First-principles data

transition-state theory on optB88-vdW//r²SCAN+rVV10 gives the reaction Hf(NMe2)4 → HfC8H24N4(H)* (in which the surface's O-H bond parts, with what it took from the surface in brackets; Hf(NMe2)4 = tetrakis(dimethylamido)hafnium) at a full inhibitor layer of butanoic acid (bound by nPrCOOH + OH* → C4H7O2* + H2O; 5.0 per nm²), less one molecule per cell, on a-HfO₂ slab with 6.7 surface OH per nm² (supercell area 1.19 nm², p_gas = 10 Pa) (remark: not checked against measurements; one patch of a glass that a learned potential made; with estimated vibrations) a lg(k/s⁻¹) for the reaction starting from the adsorbed state, 250 °C of -0.1.